1. gaseous GeMe3(O2CH)⁺, doublet, cation of: (formato)trimethylgermane: ωB97X-D3(BJ) smallest C–Ge–O bond angle 81 degrees, max. bond angle C-Ge-O 147 degrees, ∠O–Ge–O 66 degrees